| Compound | Symmetry | System | Functional | Remark | ²⁹Si isotropic hyperfine coupling constant [MHz] | ²⁹Si dipolar hyperfine coupling T (A∥ = a_iso + 2T) [MHz] |
|---|---|---|---|---|---|---|
| diamond cubic elemental silicon | Fd3̄m | Ru in an interstitial position, charge 0, spin 1, about Td symmetry, nucleus: Si with 4 Si at 2.35 to 2.36 Å, 4.52 Å from the atom with the most spin, mean of 12 alike | DD-PBE0 on HSE06 geometries | the isotropic part lacks core polarization | -9.82 | -0.93 |